r2SCAN+U gives hexagonal MnTl$_{3}$Cl$_{5}$ (space group P6$_{3}$/mcm, #193) a magnetic moment per atom of 0.0 μ_B/atom. PBE predicts that orthorhombic MgEuLa (space group Fmmm, #69) has a K$_{0}$ of 24 GPa. PBE predicts that cubic MnCs$_{2}$F$_{6}$ (space group Fm-3m, #225) has a crystallographic density D$_{x}$ of 3.75 g/cc, a decomposition energy (negative if stable) of -65 meV per atom and an atomisation energy per atom of 4.10 eV per atom. Experiment gives it a density of 4.068 g/cm³ (K2PtCl6 type, X-ray density). r2SCAN predicts that trigonal LuTbCF$_{2}$ (space group P3m1, #156) has a volume of 14 Å3/atom. HSE06 gives orthorhombic InK$_{3}$P$_{2}$ (space group Ibam, #72) a volume of 32 Å3/atom. r2SCAN+rVV10 gives monoclinic In$_{2}$Ba$_{3}$P$_{4}$ (space group C2/c, #15) a Fröhlich electron–LO-phonon coupling constant α for the conduction band of 1.22, a Fröhlich polaron binding energy for electrons of 33.6 meV, a Fröhlich polaron mass for electrons of 0.755 m₀, a hole Fröhlich coupling constant α of 1.05, a large-polaron binding energy E$_{p}$ (holes) of 29.7 meV and a Fröhlich polaron mass for holes of 0.594 m₀. r2SCANh predicts that K3FeO4 (space group Pnma) has a magnetic moment per atom of 0.0 μ_B/atom. r2SCAN gives tetragonal Pb$_{2}$La (space group I4$_{1}$/amd, #141) a volume of 31 Å3/atom. HSE06 gives AlWO4 (space group C2/m) a calculated minimum direct energy gap of 2.39 eV, a crystallographic density D$_{x}$ of 7.73 g/cc and a decomposition energy (negative if stable) of -15 meV per atom. Experimentally, it has a density of 7.69 g/cm³ (single crystal). r2SCAN gives monoclinic ScCa$_{3}$BN$_{4}$ (space group C2/m, #12) a ΔH$_{f}$ of -1.4 eV per atom. PBE predicts that Rh4Pt4B (space group I4/mmm) has a magnetic moment per atom of 0.0 μ_B/atom. r2SCAN predicts that hexagonal In$_{2}$SrP$_{2}$ (space group P6$_{3}$/mmc, #194) has a ΔH$_{f}$ of -0.8 eV per atom.